compound & symmetry & system & method & remark & cleavage energy [J/m2] \\
\hline
DySBr & Pmmn & sheet, 2 layers & rVV10 & doubtful: the run may have ended in a false, metastable or unconverged electronic or spin state & 0.43 \\
As3Se4 & R-3m & sheet, 1 layer & rVV10 & - & 0.42 \\
monoclinic HfSnSe$_4$ & P2$_1$/m, #11 & 2D form, 1L & r2SCAN+D3(BJ) & - & 0.30 \\
trigonal Li$_2$HfBr$_6$ & P$\bar{3}$1m, #162 & 2D form, 2L & HSE06+D3 & - & 0.15 \\
monoclinic ScBi$_4$SbTe$_9$ & Cm, #8 & 2D form, 2L & r2SCAN+D3(BJ) & - & 0.32 \\
rhombohedral ZrSe$_2$ & R$\bar{3}$m, #166 & 2D form, 3L & r2SCAN+D3(BJ) & - & 0.34 \\
rhombohedral TiSnPtS$_6$ & R3, #146 & 2D form, 1L & HSE06+D3 & doubtful & 0.25 \\
monoclinic Ga$_2$Se$_5$ & C2/m, #12 & 2D form, 1L & r2SCAN+D3(BJ) & - & 0.29 \\